{"compound": "Mo", "space_group": "Im-3m", "system": "P on Mo's site, 108-site supercell", "method": "r²SCAN", "remark": "not checked against measurements", "site preference energy over interstitial P (positive when the interstitial is less stable, any replaced atom going to the bulk) [eV]": 3.84}